DFT results

| formula | symmetry | functional | permittivity at 633 nm (ε1) | permittivity at 633 nm (ε2) |
|---|---|---|---|---|
| BaLa2Ag3 | No. 123 | r²SCAN | -0.82 | 11 |
| Hf3Ga | No. 221 | r²SCAN | -1.9 | 33 |
| Sr3Rh2O7 | No. 139 | r²SCAN | 5.9 | 4.0 |
| CaCu2In3 | No. 63 | r²SCAN | -7.0 | 37 |
| Mo2Al13 | No. 2 | r²SCAN | 15 | 35 |
| Y5NiGa2 | No. 55 | r²SCAN | -4.4 | 16 |
| Nb2Rh3In2 | No. 166 | r²SCAN | 7.6 | 20 |
| NbRh4Pt4 | No. 139 | r²SCAN | -8.8 | 33 |
| A15 niobium-germanium | - | r²SCAN | 1.4 | 26 |
| Hf5Ru6Zn | No. 71 | r²SCAN | 10 | 20 |
| PdPt3Ag2 | No. 164 | r²SCAN | -14 | 18 |
| SrPd3Al5 | No. 63 | r²SCAN | -11 | 11 |